First-principles data

Task: estimate the DFT-r2SCAN result for orthorhombic Al$_{4}$AsPSb$_{2}$ in Fmm2 (remark: doubtful: it includes the strain energy of another functional's geometry).
Answer: relative energy vs. the Pm ordering with 46% heteroatomic pairs -1.065 meV/atom